Calculated properties

crystal	case	method	remark	result
gaseous Zr(iPr)Cl3	name: trichloro(isopropyl)zirconium	G0W0@ωB97X-D3(BJ)//ωB97X-D3(BJ)	not checked against measurements	ionization energy of occupied level 13, counted from the highest, degenerate levels grouped 19.3 eV; ionization energy of occupied level 14, counted from the highest, degenerate levels grouped 22.7 eV; ionization energy of occupied level 15, counted from the highest, degenerate levels grouped 24.5 eV; ionization energy of occupied level 16, counted from the highest, degenerate levels grouped 24.9 eV; ionization energy of occupied level 17, counted from the highest, degenerate levels grouped 38.1 eV
gaseous NbF5(CO)	name: carbonylpentafluoroniobium	G0W0@ωB97X-D3(BJ)//ωB97X-D3(BJ)	not checked against measurements	ionization energy of occupied level 13, counted from the highest, degenerate levels grouped 37.3 eV
gaseous PtOBr2	name: dibromooxoplatinum	G0W0@ωB97X-D3(BJ)//ωB97X-D3(BJ)	not checked against measurements; a ground state's spin is unsure	ionization energy of occupied level 13, counted from the highest, degenerate levels grouped 13.3 eV; ionization energy of occupied level 14, counted from the highest, degenerate levels grouped 13.3 eV; ionization energy of occupied level 15, counted from the highest, degenerate levels grouped 13.7 eV; ionization energy of occupied level 16, counted from the highest, degenerate levels grouped 14.2 eV; ionization energy of occupied level 17, counted from the highest, degenerate levels grouped 14.5 eV; ionization energy of occupied level 18, counted from the highest, degenerate levels grouped 14.9 eV
gaseous ZrEtCl2	name: dichloro(ethyl)zirconium	G0W0@ωB97X-D3(BJ)//ωB97X-D3(BJ)	not checked against measurements	ionization energy of occupied level 13, counted from the highest, degenerate levels grouped 24.7 eV; ionization energy of occupied level 14, counted from the highest, degenerate levels grouped 36.3 eV; ionization energy of occupied level 15, counted from the highest, degenerate levels grouped 37.3 eV
gaseous IrCl3Br	name: bromotrichloroiridium	G0W0@ωB97X-D3(BJ)//ωB97X-D3(BJ)	not checked against measurements; a ground state's spin is unsure	ionization energy of occupied level 13, counted from the highest, degenerate levels grouped 12.6 eV; ionization energy of occupied level 14, counted from the highest, degenerate levels grouped 12.9 eV; ionization energy of occupied level 15, counted from the highest, degenerate levels grouped 12.9 eV; ionization energy of occupied level 16, counted from the highest, degenerate levels grouped 13.3 eV; ionization energy of occupied level 17, counted from the highest, degenerate levels grouped 13.3 eV; ionization energy of occupied level 18, counted from the highest, degenerate levels grouped 14.2 eV
gaseous Ge(OH)(iPr-amd)	name: (N,N'-diisopropylacetamidinato)(hydroxo)germanium	G0W0@ωB97X-D3(BJ)//ωB97X-D3(BJ)	-	ionization energy of occupied level 13, counted from the highest, degenerate levels grouped 14.4 eV; ionization energy of occupied level 14, counted from the highest, degenerate levels grouped 14.9 eV; ionization energy of occupied level 15, counted from the highest, degenerate levels grouped 15.4 eV; ionization energy of occupied level 16, counted from the highest, degenerate levels grouped 15.7 eV; ionization energy of occupied level 17, counted from the highest, degenerate levels grouped 16.0 eV; ionization energy of occupied level 18, counted from the highest, degenerate levels grouped 16.9 eV
gaseous Ti(C5Me5)H3	name: trihydrido(pentamethylcyclopentadienyl)titanium	G0W0@ωB97X-D3(BJ)//ωB97X-D3(BJ)	not checked against measurements	ionization energy of occupied level 13, counted from the highest, degenerate levels grouped 20.3 eV; ionization energy of occupied level 14, counted from the highest, degenerate levels grouped 23.1 eV; ionization energy of occupied level 15, counted from the highest, degenerate levels grouped 24.6 eV; ionization energy of occupied level 16, counted from the highest, degenerate levels grouped 27.4 eV
gaseous (CH2SiCl2)2	name: 1,1,3,3-tetrachloro-1,3-disilacyclobutane	G0W0@ωB97X-D3(BJ)//ωB97X-D3(BJ)	-	ionization energy of occupied level 13, counted from the highest, degenerate levels grouped 15.8 eV; ionization energy of occupied level 14, counted from the highest, degenerate levels grouped 17.3 eV; ionization energy of occupied level 15, counted from the highest, degenerate levels grouped 17.3 eV